HSE12s run on CuAgCo2(11-20) slab in #160, 3.9 Å film (remark: doubtful: it includes the strain energy of another functional's geometry) finished: surface formation energy = 1.06 J/m²
HSE06 run on Ga2In2PSb3 in #8, P_Sb[0] (site 6 of 6), 48-atom cell, from the pure elements (remark: doubtful: it includes the strain energy of another functional's geometry) finished: E_form = 0.02 eV
HSE06 run on Ta2SnSe4 in Imm2, (100) surface, 5.1 Å film finished: near-Fermi-level density of states (DOS, window half-width ≈ 0.2 eV) = 0.182 states/eV per atom
TASK run on AlNaK2P2 in #72, Ba_K, 1 in 8 finished: total spin moment per cell = 1 μB, maximum site-projected spin moment = 0.067 μB
EAM (force field) run on CuAu4Pd3 in #12 (remark: without LO-TO splitting) finished: highest-frequency Γ mode without LO–TO splitting = 172 cm⁻¹
PET-MAD-S 1.6 (machine-learned potential) run on Sr3Ca4Zn in P4/mmm finished: enthalpy of formation = -0.03 eV/atom
r2SCAN+D4 run on AlIn4Sb5 in #22, Mg_In (site 2 of 2), 1 in 12 finished: calculated largest energy gap near the Fermi level = 0.571 eV, calculated electronic gap between occupied and empty levels = 0.000 eV
r2SCAN run on Pd2RuSc3(101) slab in #123, 9.2 Å film finished: surface formation energy = 1.93 J/m²